At the LDA level, Ir<sub>6</sub>Zn<sub>3</sub>AlGa<sub>2</sub> [Immm] (remark: doubtful: it includes the strain energy of another functional's geometry) shows an excess enthalpy over a mechanical mixture of Fm-3m Ir<sub>2</sub>ZnGa and Fm-3m Ir<sub>2</sub>ZnAl of -1.539 meV/atom.